Simulation summary

- rhombohedral AlInGa2S6 (R3), Zn_Ga (site 1 of 2), 1 in 6: PET-OMat-S (machine-learned potential) ΔE_sub 0.41 eV
- BaSrF2Cl2 (Imma), (110) surface, 6.5 Å film: PBE average nearest-neighbor distance ⟨d_NN⟩ 2.634 Å, slab thickness between the outermost nuclei 5.917 Å, shortest interatomic distance 2.321 Å
- MnAlGe, (100)-cut slab, about 10 Å thick, with Na for the outermost Mn: vdW-DF2 work function φ 2.12 eV
- orthorhombic W2MoGe2Si4 (Imm2), (0 1 0) surface, 19.6 Å film: WC work function φ 4.90 eV